gaseous ZrF4(CO)⁻ (doublet, anion of: carbonyltetrafluorozirconium) was studied in ωB97X-D3(BJ), where its E_ZPE equals 0.382 eV, its lowest harmonic vibrational wavenumber equals 26 cm-1 and its highest normal-mode frequency (harmonic) equals 1957 cm-1. Within RPBE//r2SCAN+rVV10, the reaction GeH3* + H* → GeH2* + H2(g) (elimination from an adsorbed fragment; the group's H leaves with the other site's H) at the two atoms of one dimer (Ge-GeH3 and Ge-H) on otherwise H-covered Si(001)-2×1 (2.36 nm² cell) (remark: not checked against measurements) is found to have an E_rxn to the isolated products, best site sampled of 0.93 eV. SiH2SiH2 adsorbed on the Si-terminated TiSi(210) surface (b < c < a) was studied in RPBE//rev-vdW-DF2 (remark: the same calculation in rev-vdW-DF2 missed its lab check), where its formation energy relative to SiH4(g) and H2(g) equals -0.76 eV. Within DD-RSH-CAM, Ti on Sc's site in cubic Sc2O3 (Ia-3) (on the 8a site with 6 O neighbours at a mean 2.12 Å) is found to have a shortest Ti–O bond length, q = +1 of 1.97 angstrom, an off-centre displacement of the Ti atom at charge +1 of 0.01 angstrom, a shortest Ti–O bond length, q = 0 of 2.08 angstrom, an off-centre displacement of the Ti atom at charge 0 of 0.00 angstrom, a shortest Ti–O bond length, q = -1 of 2.19 angstrom and an off-centre displacement of the Ti atom at charge -1 of 0.00 angstrom. Within HSE06 + one-dimensional multiphonon theory, interstitial Hf in diamond cubic Si (Fd-3m) (net spin 2 μB at charge +2 and 3 μB at charge +1) (remark: the spin is unsure; from an extrapolated curve; other routes probably dominate; such values missed their lab check badly, and real capture can be far faster) is found to have a hole-capture cross section of the +1 charge state at 300 K, direct multiphonon process of 9.2e-20 cm², a hole-capture cross section of the +1 charge state at 150 K, direct multiphonon process of 7.2e-21 cm², a hole-capture cross section of the +1 charge state at 450 K, direct multiphonon process of 4.3e-19 cm², a direct multiphonon rate coefficient for hole capture at T = 300 K into the defect with initial charge q = +1 of 1.4e-12 cm³/s and an Ea of the hole-capture cross-section σp(T) around 300 K (initial charge state q = +1) of 0.10 eV. the reaction W((CH3)3CN)2(N(CH3)2)2* → W((CH3)3CN)2(CH3NCH2)(N(CH3)2)* + H* on W(110) was studied in harmonic transition-state theory on optB88-vdW//rev-vdW-DF2 (remark: the same calculation in rev-vdW-DF2 missed its lab check on barriers), where its 200 °C forward rate constant, log10(k/s⁻¹) equals 6.6, its 300 °C forward rate constant, log10(k/s⁻¹) equals 7.7, its 400 °C forward rate constant, log10(k/s⁻¹) equals 8.5, its log10 of the reverse reaction rate per site in s⁻¹ at unit coverages and 300 °C equals -1.9 and its reactive sticking coefficient at 300 °C (log10) equals 0.0. Within rev-vdW-DF2//r2SCAN+rVV10, the reaction C6H4N3* + H2O → benzotriazole + OH* at a full inhibitor layer of benzotriazole (bound by benzotriazole → C6H4N3* + ½ H2; 4.7 per nm²) on bare Cu(111) slab (1.48 nm² supercell) (remark: r2SCAN+rVV10 missed its lab check on layers' densities and losses; other bonds change too) is found to have an E(separated products) − E(separated reactants) of 0.78 eV and an energy required to desorb the gaseous product of 1.10 eV. Within r2SCAN, hafnia (HfO2) (P21/c) (monoclinic baddeleyite phase, a < b < c, β = 100°, sheared on the (110) plane in the [001] direction, other stresses relaxed to zero) (remark: on a k-mesh that may miss the band edges) is found to have a theoretical bandgap under a shear strain of 13.1% of 4.62 eV and a theoretical bandgap under a shear strain of 13.6% of 4.63 eV.